{"formula": "Fddd TiSi2(001)/Pm-3m BaSnO3(110) stack, fit 2", "xc": "r2SCAN+rVV10", "remark": "this method failed a lab check: work of separation", "separation work [J m-2]": 2.52}
{"formula": "trigonal ZrYTe2", "sg": "No. 164", "xc": "r2SCAN+rVV10", "first-step mass gain due to Mg uptake [%]": 1.7}
{"formula": "Fm-3m Na2S(111) on Fd-3m Si(100), fit 2", "xc": "r2SCAN+rVV10 with HSE06 band edges", "ΔEv (Na2S relative to Si) [eV]": -2.25, "ΔEc (Na2S relative to Si) [eV]": 0.221}
{"formula": "Fm-3m SrF2(110) on Pnma K2SO4(010)", "xc": "r2SCAN+rVV10", "separation work [J m-2]": 0.535, "d_min (film–substrate) [angstrom]": 2.59, "interface dipole [eV]": -0.552}
{"formula": "CoSi2 contact on GaP(001)", "xc": "DFT (r2SCAN)", "γ_int [J m-2]": 1.20}
{"formula": "Fm-3m CaF2(110) grown on C2/m SrBi2O4(100)", "xc": "r2SCAN+rVV10 with HSE06 band edges", "ΔEv (CaF2 relative to SrBi2O4) [eV]": -3.14, "ΔEc (CaF2 relative to SrBi2O4) [eV]": 2.82}
{"formula": "P63/mmc Ti(0001) on R-3 NiTiO3(0001)", "xc": "r2SCAN+rVV10", "d_min (film–substrate) [angstrom]": 1.94}
{"formula": "P63/mmc Ru(0001)/I41/a BaMoO4(101) stack", "xc": "r2SCAN+rVV10", "remark": "this method failed a lab check: work of separation", "separation work [J m-2]": 0.695}
{"formula": "bilayer SnSe2", "xc": "r2SCAN+rVV10", "remark": "this method failed a lab check: work of separation", "interfacial work of separation [J m-2]": 0.262}
{"formula": "R-3 CaSnF6(01-12) on F-43m AlAs(110)", "xc": "r2SCAN+rVV10", "separation work [J m-2]": 0.677, "d_min (film–substrate) [angstrom]": 1.84, "interface dipole [eV]": -1.36}
{"formula": "R-3m BaGeF6(01-12) on R-3 BaSnF6(01-12), fit 4", "xc": "r2SCAN+rVV10 with HSE06 band edges", "ΔEv (BaGeF6 relative to BaSnF6) [eV]": 0.508, "ΔEc (BaGeF6 relative to BaSnF6) [eV]": 1.31}
{"formula": "Fm-3m KF(100) on C2/c Li3TaO4(001)", "xc": "r2SCAN+rVV10", "separation work [J m-2]": 0.516, "d_min (film–substrate) [angstrom]": 1.96, "interface dipole [eV]": -1.84}
{"formula": "I-42d CuInS2(101) on I-42d CuAlSe2(101)", "xc": "r2SCAN+rVV10", "separation work [J m-2]": 1.37, "d_min (film–substrate) [angstrom]": 2.25, "interface dipole [eV]": 0.176}
{"formula": "Ag(111)/single-layer MoSe2 contact", "xc": "r2SCAN+rVV10", "unrelaxed W_sep [J m-2]": 0.711, "interlayer distance [angstrom]": 2.76, "work function Φ of the contact [eV]": 4.52, "vacuum level shift on adding the 2D layer [eV]": -0.274}
{"formula": "Pm-3n V3Si(100)/I4/mmm ZrAl3(001) stack", "xc": "r2SCAN+rVV10", "separation work [J m-2]": 3.48, "d_min (film–substrate) [angstrom]": 2.44, "contact potential [eV]": -0.663}
{"formula": "interface of ZnCdSe (Zn content 31.25%) with Zn0.25Cd0.4375Mg0.3125Se, pseudomorphic on InP(001)", "xc": "HSE06 + SOC", "ΔEc (Zn0.25Cd0.4375Mg0.3125Se relative to Zn0.3125Cd0.6875Se) [eV]": 0.310, "ΔEv (Zn0.3125Cd0.6875Se relative to Zn0.25Cd0.4375Mg0.3125Se) [eV]": 0.263, "computed bandgap of Zn0.3125Cd0.6875Se [eV]": 1.56, "computed bandgap of Zn0.25Cd0.4375Mg0.3125Se [eV]": 2.13}
{"formula": "Fm-3m BaO(100) grown on Cmce Bi2TeO6(010)", "xc": "r2SCAN+rVV10 with HSE06 band edges", "ΔEv (BaO relative to Bi2TeO6) [eV]": 0.965, "ΔEc (BaO relative to Bi2TeO6) [eV]": 1.23}
{"formula": "I-4 Zr3Te(100)/F-43m BeSe(100) stack", "xc": "r2SCAN+rVV10", "remark": "this method failed a lab check: work of separation", "separation work [J m-2]": 1.67}
{"formula": "interface between Co(0001) and HfN(110)", "xc": "r2SCAN+rVV10", "ideal work of separation (W_sep) [J m-2]": 3.67, "Wad (capped at 2γ_metal) [J m-2]": 3.67, "Young–Dupré contact angle [degrees]": 63.9, "interfacial distance [angstrom]": 2.14}
{"formula": "Fm-3m Ag(111) on Fm-3m Pd(111), fit 4", "xc": "r2SCAN+rVV10", "separation work [J m-2]": 3.34, "d_min (film–substrate) [angstrom]": 2.81, "contact potential [eV]": -0.575}
{"formula": "Pnma Mg2SiO4(010) grown on Pnma SrCaSn(100)", "xc": "r2SCAN+rVV10 with HSE06 band edges", "ΔEv (Mg2SiO4 relative to SrCaSn) [eV]": -5.38, "ΔEc (Mg2SiO4 relative to SrCaSn) [eV]": 0.779}
{"formula": "P4/nmm WO3(001)/P-31m SrSb2O6(10-12) stack", "xc": "r2SCAN+rVV10", "separation work [J m-2]": 0.757, "d_min (film–substrate) [angstrom]": 2.01, "interface dipole [eV]": -0.356}
{"formula": "Fd-3m Ca2Ta2O7(100) grown on P42/nmc HfO2(001)", "xc": "r2SCAN+rVV10 with HSE06 band edges", "ΔEv (Ca2Ta2O7 relative to HfO2) [eV]": 3.04, "ΔEc (Ca2Ta2O7 relative to HfO2) [eV]": 0.443}
{"formula": "R-3c InF3(11-20) contacted by Pm-3m NdCd(100)", "xc": "r2SCAN+rVV10 with HSE06 band edges", "remark": "this method failed a lab check: a barrier's change between two metals on one substrate; 4f levels left out", "n-type SBH [eV]": -0.0282, "p-type SBH [eV]": 6.47}